Simulation summary

When the Ca-terminated CaZrO3 (010)–Cr (110) interface is calculated with r2SCAN+rVV10 with HSE06 band edges, the E_c − E_F at the interface is 1.55 eV. We ran r2SCAN+rVV10 with HSE06 band edges on the Mo (110)/1L-ZrSe3 contact (remark: the sheet didn't stay whole; this method failed a lab check: a barrier's change between two contacts, against spectra) and found that its E_c − E_F at the interface is 0.113 eV and its E_F − E_v at the interface is 1.11 eV. When the ZrSiO4 (101)–Rh (001) interface is calculated with r2SCAN+rVV10 with HSE06 band edges, the E_c − E_F at the interface is 3.18 eV. We ran r2SCAN+rVV10 with HSE06 band edges on FeCo (110) [Pm-3m] on a RuP2 (010) [Pnnm] substrate (remark: this method failed a lab check: a barrier's change between two metals on one substrate) and found that its E_c − E_F at the interface is 0.00139 eV and its E_F − E_v at the interface is 1.04 eV. We ran r2SCAN+rVV10 with HSE06 band edges on Fm-3m Ag(111) on Fm-3m Cs2PbCl6(111) (remark: this method failed a lab check: a barrier's change between two metals on one substrate) and found that its E_c − E_F at the interface is -0.0377 eV and its E_F − E_v at the interface is 2.46 eV. When Ni3B (001) [Pnma] on a ZrO2 (101) [P4_2/nmc] substrate is calculated with r2SCAN+rVV10 with HSE06 band edges (remark: this method failed a lab check: a barrier's change between two metals on one substrate), the E_c − E_F at the interface is 1.92 eV and the E_F − E_v at the interface is 3.77 eV. When NbIr (101) [P4/mmm] on a BaZrO3 (100) [Pm-3m] substrate, lattice match 3 is calculated with r2SCAN+rVV10 with HSE06 band edges (remark: this method failed a lab check: a barrier's change between two metals on one substrate), the E_c − E_F at the interface is 1.03 eV and the E_F − E_v at the interface is 3.65 eV. We ran r2SCAN+rVV10 with HSE06 band edges on Fm-3m Al(110) on F-43m GaN(110) (remark: this method failed a lab check: a barrier's change between two metals on one substrate) and found that its E_c − E_F at the interface is 0.701 eV and its E_F − E_v at the interface is 2.30 eV. As measured, Al on GaN has a Schottky barrier for electrons of 0.8 eV (n-type, chemically cleaned, air-exposed, SXPS) and a Schottky barrier for holes of 2.5 eV (p-type, chemically cleaned, air-exposed, SXPS). We ran r2SCAN+rVV10 with HSE06 band edges on Nb (110) [Im-3m] on a 4H SiC (10-10) substrate (remark: this method failed a lab check: a barrier's change between two metals on one substrate) and found that its E_c − E_F at the interface is 1.63 eV and its E_F − E_v at the interface is 1.51 eV. When monolayer GaTe on Fe(110) is calculated with r2SCAN+rVV10 with HSE06 band edges (remark: this method failed a lab check: a barrier's change between two contacts, against spectra), the E_c − E_F at the interface is 0.636 eV and the E_F − E_v at the interface is 1.49 eV. We ran r2SCAN with HSE06 band edges on the Al/CdZnTe2 (110) metal-semiconductor junction (remark: this method failed a lab check: a barrier's change between two contacts on one III–V crystal; this method failed a lab check: a barrier's change between two nitrides or other such compounds on Si or Ge) and found that its E_c − E_F at the interface is 0.638 eV and its E_F − E_v at the interface is 0.839 eV. When LuRh2 (111) [Fd-3m] on a CaAl4O7 (100) [C2/c] substrate is calculated with r2SCAN+rVV10 with HSE06 band edges (remark: this method failed a lab check: a barrier's change between two metals on one substrate), the E_c − E_F at the interface is 1.44 eV and the E_F − E_v at the interface is 4.44 eV. We ran r2SCAN+rVV10 with HSE06 band edges on HfN (100) [Fm-3m] on a GaN (100) [F-43m] substrate (remark: this method failed a lab check: a barrier's change between two metals on one substrate) and found that its E_c − E_F at the interface is 1.02 eV and its E_F − E_v at the interface is 1.98 eV. When Fm-3m Ag(100) on P63/mmc CuScO2(11-20), fit 2 is calculated with r2SCAN+rVV10 with HSE06 band edges (remark: this method failed a lab check: a barrier's change between two metals on one substrate), the E_c − E_F at the interface is 2.17 eV and the E_F − E_v at the interface is 1.48 eV. We ran r2SCAN+rVV10 with HSE06 band edges on RuAl (100) [Pm-3m] on a CoO (100) [Fm-3m] substrate (remark: this method failed a lab check: a barrier's change between two metals on one substrate) and found that its E_c − E_F at the interface is 2.06 eV and its E_F − E_v at the interface is 1.55 eV. When Ni3Sn4 (100) [C2/m] on a Ca2Sn (001) [Pnma] substrate is calculated with r2SCAN+rVV10 with HSE06 band edges (remark: this method failed a lab check: a barrier's change between two metals on one substrate), the E_c − E_F at the interface is 0.539 eV and the E_F − E_v at the interface is -0.160 eV. When the Lu3Si5/Cd2SeTe (001) metal-semiconductor junction is calculated with r2SCAN with HSE06 band edges (remark: this method failed a lab check: a barrier's change between two contacts on one III–V crystal; this method failed a lab check: a barrier's change between two nitrides or other such compounds on Si or Ge), the E_c − E_F at the interface is -0.410 eV and the E_F − E_v at the interface is 1.51 eV. We ran r2SCAN+rVV10 with HSE06 band edges on Pt (100) [Fm-3m] on a MgSe (100) [Fm-3m] substrate, lattice match 2 (remark: this method failed a lab check: a barrier's change between two metals on one substrate) and found that its E_c − E_F at the interface is 0.595 eV and its E_F − E_v at the interface is 1.94 eV. We ran r2SCAN+rVV10 with HSE06 band edges on the Li-terminated LiAlO2 (101)–Al (111) interface and found that its E_c − E_F at the interface is 2.52 eV. We ran r2SCAN+rVV10 with HSE06 band edges on TiW (110) [Fd-3m] [bcc (110)] on a CdZnTe2 (100) [P-4m2] [zincblende (110)] substrate (remark: this method failed a lab check: a barrier's change between two metals on one substrate) and found that its E_c − E_F at the interface is 0.0473 eV and its E_F − E_v at the interface is 1.48 eV. We ran r2SCAN+rVV10 with HSE06 band edges on NiSb (10-10) [P6_3/mmc] on an AlP (110) [F-43m] substrate, lattice match 4 (remark: this method failed a lab check: a barrier's change between two metals on one substrate) and found that its E_c − E_F at the interface is 0.814 eV and its E_F − E_v at the interface is 1.45 eV. When Ti5Te4 (110) [I4/m] on a RbI (100) [Fm-3m] substrate, lattice match 2 is calculated with r2SCAN+rVV10 with HSE06 band edges (remark: this method failed a lab check: a barrier's change between two metals on one substrate), the E_c − E_F at the interface is 1.58 eV and the E_F − E_v at the interface is 3.03 eV. We ran r2SCAN+rVV10 with HSE06 band edges on Al (100) [Fm-3m] on a CaCN2 (01-12) [R-3m] substrate (remark: this method failed a lab check: a barrier's change between two metals on one substrate) and found that its E_c − E_F at the interface is 1.78 eV and its E_F − E_v at the interface is 3.08 eV. We ran r2SCAN+rVV10 with HSE06 band edges on P213 RhSi(110) on F-43m InP(110) (remark: this method failed a lab check: a barrier's change between two metals on one substrate) and found that its E_c − E_F at the interface is 0.344 eV and its E_F − E_v at the interface is 1.04 eV. We ran r2SCAN with HSE06 band edges on the Sr/GaP (110) metal-semiconductor junction (remark: this method failed a lab check: a barrier's change between two contacts on one III–V crystal; this method failed a lab check: a barrier's change between two nitrides or other such compounds on Si or Ge) and found that its E_c − E_F at the interface is 1.07 eV and its E_F − E_v at the interface is 1.16 eV. When Cmcm TiSi2(010) on Pnma SrCaSn(100) is calculated with r2SCAN+rVV10 with HSE06 band edges (remark: this method failed a lab check: a barrier's change between two metals on one substrate), the E_c − E_F at the interface is 0.368 eV and the E_F − E_v at the interface is 0.251 eV. When the KCl (110)–Al (111) interface is calculated with r2SCAN+rVV10 with HSE06 band edges, the E_c − E_F at the interface is 2.32 eV. We ran r2SCAN+rVV10 with HSE06 band edges on monolayer ZrSe2 on Ru(10-10) (remark: the sheet didn't stay whole; this method failed a lab check: a barrier's change between two contacts, against spectra) and found that its E_c − E_F at the interface is 0.465 eV and its E_F − E_v at the interface is 0.577 eV. We ran r2SCAN with HSE06 band edges on TiGe2 on InGaAs2(110) (remark: this method failed a lab check: a barrier's change between two contacts on one III–V crystal; this method failed a lab check: a barrier's change between two nitrides or other such compounds on Si or Ge) and found that its E_c − E_F at the interface is 0.00407 eV and its E_F − E_v at the interface is 0.515 eV. When C2/c Cu6Sn5(001) on F-43m InSb(110) is calculated with r2SCAN+rVV10 with HSE06 band edges (remark: this method failed a lab check: a barrier's change between two metals on one substrate), the E_c − E_F at the interface is -0.0503 eV and the E_F − E_v at the interface is 0.139 eV. When HoRh (110) [Pm-3m] on a RbCl (110) [Fm-3m] substrate, lattice match 3 is calculated with r2SCAN+rVV10 with HSE06 band edges (remark: this method failed a lab check: a barrier's change between two metals on one substrate; 4f levels left out), the E_c − E_F at the interface is 1.42 eV and the E_F − E_v at the interface is 4.88 eV. When the Mo/AlAs (001) metal-semiconductor junction is calculated with r2SCAN with HSE06 band edges (remark: this method failed a lab check: a barrier's change between two contacts on one III–V crystal; this method failed a lab check: a barrier's change between two nitrides or other such compounds on Si or Ge), the E_c − E_F at the interface is 0.837 eV and the E_F − E_v at the interface is 1.16 eV.